{"formula": "amorphous Ga2O3", "case": "O atom (bonded to 3 Ga; 2.47 Å from the defect) at an O vacancy holding two H (charge +2; as one H on metal and a hydroxyl; the missing O was bonded to 3 Ga; nearest metals Ga at 1.9 Å, Ga at 2.3 Å, Ga at 2.5 Å, Ga at 2.7 Å and Ga at 2.9 Å)", "xc": "LAK on r²SCAN geometries", "remark": "such values missed their lab check; a learned potential made the glass", "quadrupole coupling C_Q of ¹⁷O [MHz]": 4.55}
{"formula": "near-interface Si dangling bond with three O back-bonds at SiO2/Si-strained Si0.75Ge0.25(001)", "case": "3.6 Å into the amorphous SiO2 from interface 2, total charge +1, reaction: Si-H → bare Si + H on a nearby anion", "xc": "r2SCAN meta-GGA", "remark": "one path at one site in one model; a carrier stays in the bands, so the reacting atoms have another charge; only H's modes are counted; the same calculation in HSE06 missed its lab check", "zero-point correction to the forward barrier (with hydrogen) [eV]": -0.080, "zero-point correction to the forward barrier (with deuterium) [eV]": -0.057, "zero-point correction to the reverse barrier (with hydrogen) [eV]": -0.144, "zero-point correction to the reverse barrier (with deuterium) [eV]": -0.102, "zero-point correction to the reaction energy (with hydrogen) [eV]": 0.064, "zero-point correction to the reaction energy (with deuterium) [eV]": 0.045}
{"formula": "a-InZnO (In:Zn = 2:1)", "case": "O atom (bonded to 3 In and 1 Zn; 3.24 Å from the defect) at an O vacancy holding two H (charge +2; as one H on metal and a hydroxyl; the missing O was bonded to 4 In; nearest metals In at 2.1 Å, In at 2.3 Å, In at 2.3 Å, In at 2.7 Å and Zn at 3.7 Å)", "xc": "r2SCAN meta-GGA", "remark": "not checked against measurements; a learned potential made the glass; without the cell's charged background, about 0.2 eV higher per unit of positive charge; with the core hole its sign may differ", "initial-state O 1s binding-energy shift (relative to its element's mean in the defect-free film) [eV]": -0.33, "initial-state O 1s binding-energy shift (relative to the same atom without the defect) [eV]": 0.05}
{"formula": "TiC", "sg": "Fm-3m", "case": "dissolved Be, rich limits set by the pure elements or spontaneous vacancies, ignoring other compounds", "xc": "RPBE on r²SCAN geometries", "remark": "the same calculation in r2SCAN missed its lab check", "equilibrium activation energy of diffusion by C vacancies, from its most stable site (Ti-rich) [eV]": 1.72, "equilibrium activation energy of diffusion by C vacancies, from its most stable site (C-rich) [eV]": 2.58}